First-principles data

Q: What does CHGNet 0.3.0 (machine-learned potential) give for AgCu<sub>2</sub>Ni<sub>3</sub>O<sub>6</sub> in C2/m?
A: The compression modulus is 103 GPa.

Task: estimate the PBEsol result for Al<sub>2</sub>Ir<sub>3</sub>Mo in P4/mmm.
Answer: elastic tensor component C<sub>33</sub> 375.7 GPa, elastic tensor component C<sub>44</sub> 185.9 GPa, polycrystalline Poisson's ratio ν (Hill average) 0.262, polycrystalline P-wave velocity 5.752 km s⁻¹, transverse sound velocity v<sub>t</sub> of the polycrystalline aggregate 3.264 km s⁻¹ and θ<sub>D</sub>^el 451.1 K

Task: estimate the r²SCAN result for Co<sub>6</sub>FeNi<sub>2</sub> in C2/m.
Answer: average distance from Ni to its 12 nearest neighbors 2.483 angstrom

Q: What does HISS give for Se<sub>4</sub>Ti<sub>3</sub> in C2/m?
A: The electronic density of states near the Fermi level (within about 0.2 eV) is 0.333 states/eV per atom.

Q: What does rigid-ion Morse (force field) give for the BaMg<sub>2</sub>O<sub>3</sub> (100) surface in Immm (7.1 Å thick film)?
A: The γ<sub>surf</sub> is 1.3 J m⁻².

Task: estimate the rMS-RPBEl result for a F<sub>O</sub> center (2-fold site) in HgO<sub>6</sub>PdRh<sub>2</sub> in Cmmm (1 in every 18 substituted).
Answer: electronic density of states near the Fermi level (within about 0.4 eV) 0.577 states/eV per atom

Task: estimate the HSE06+D3(BJ) result for a C<sub>S</sub> center (site 3 of 4) in 6R-S<sub>2</sub>Ta in R3m (1 in every 16 substituted).
Answer: substitution energy E<sub>sub</sub> 3.8 eV

Q: What does r²SCAN give for BiSc<sub>4</sub>Se<sub>3</sub> in Pmmm?
A: The lattice parameter a is 3.946 angstrom, the unit-cell edge length b is 5.636 angstrom and the c is 7.951 angstrom.

Task: estimate the PET-OMat-S (machine-learned potential) result for Fe<sub>4</sub>Ni<sub>3</sub>Pd<sub>2</sub>Pt in P4mm (remark: without LO-TO splitting).
Answer: highest Γ-point phonon frequency 263 cm^-1

Q: What does rVV10 give for HfS<sub>3</sub>Se<sub>3</sub>Sn<sub>2</sub> in R3 (remark: doubtful: two programs disagree under rVV10)?
A: The directionally averaged hole effective mass (harmonic mean) is 3.402 m_e.

Task: estimate the r²SCAN result for the Ge<sub>3</sub>MoNi<sub>2</sub> (010) surface in Pmc2<sub>1</sub> (8.8 Å thick film).
Answer: γ<sub>surf</sub> 2.3 J m⁻²

Task: estimate the r2SCAN+rVV10 result for the NiO<sub>4</sub>Ta (100) surface in I4<sub>1</sub>md (9.8 Å thick film).
Answer: EA 7.1 eV

Task: estimate the r²SCAN result for a neutral V<sub>Ge</sub> center (site 6 of 8) in Ge<sub>4</sub>Sn in Cm (30-atom cell, Ge-rich growth conditions).
Answer: energy of formation 2.1 eV

Q: What does HSE06 give for CoMoRu<sub>5</sub> in P3m1 (remark: doubtful: the cells may be in different spin or electronic states, so their differences needn't come from the stated change)?
A: The spin polarisation in the vicinity of the Fermi level is 4.47 %.

Task: estimate the PET-OMat-S (machine-learned potential) result for a neutral Sc vacancy (next to 3 Al, 7 Ga and 3 Pt) in Sc2Pt2Ga3Al in Cm (32-atom cell, from the pure elements).
Answer: energy of formation 2.8 eV

Task: estimate the r²SCAN result for Al<sub>6</sub>Eu<sub>2</sub>MgZn in C222.
Answer: ΔH<sub>f</sub> -0.3 eV per atom

Q: What does PET-OMat-S (machine-learned potential) give for Mg<sub>5</sub>Zn in P-6m2?
A: The atomic volume is 21 Å³ per atom.

Q: What does r²SCAN give for a freestanding sheet of S<sub>3</sub>TaTeW?
A: The lattice parameter a is 3.254 angstrom, the unit-cell edge length b is 5.837 angstrom and the height difference Δz between the highest and lowest atoms is 3.587 angstrom.

Q: What does PBEsol give for the L12 Al<sub>3</sub>Yb (111) surface (9.7 Å thick film)?
A: The γ<sub>surf</sub> is 1.4 J m⁻².

Task: estimate the HSE12s result for S<sub>4</sub>Se<sub>4</sub>Sn<sub>3</sub>Ta in P2/m.
Answer: electronic density of states near the Fermi level (within about 0.4 eV) 0.144 states/eV per atom

Task: estimate the PBEsol result for a neutral Zr<sub>Hf</sub> center in HfZr<sub>2</sub> in P6/mmm (simulation box of 36 atoms).
Answer: electronic density of states near the Fermi level (within about 0.4 eV) 0.911 states/eV per atom

Task: estimate the r²SCAN result for Sn substituting for Ta (next to 4 Ga, 8 Ta and 3 Zr) in ZrTa3Ga2 in Fmm2 (1 in 18).
Answer: lattice parameter a 5.161 angstrom, unit-cell edge length b 9.144 angstrom, c 8.958 angstrom, mean dopant–neighbour distance over the 15 closest atoms 3.159 angstrom and ΔV/V (per-atom volumes) 0.791 %

Q: What does optPBE-vdW give for the (110) surface of TiMnFePt in F-43m (6.4 Å film) (remark: doubtful)?
A: The calculated band gap is 0.0 eV.

Q: What does optPBE-vdW give for the AlNb<sub>2</sub>Ta (110) surface in P4/mmm (11.9 Å thick film)?
A: The calculated band gap is 0.0 eV.